Simulation summary

Crystal & System & Method & Calculated band gap [eV] \\
\hline
tetragonal PbTiO$_{3}$ & at 12 GPa & HSE & 2.7 \\